Computed values

Hf2Zr2S7Se [Cm]
functional: DFT (LDA)
remark: doubtful
mean electron effective mass: 0.56 electron masses

Co3NiP4 [Pm], Au-on-Co substitution (site 1 of 3), 1/12 substitution
functional: DFT-PBEsol
density of states within about 0.4 eV of the Fermi level: 0.564 states/eV per atom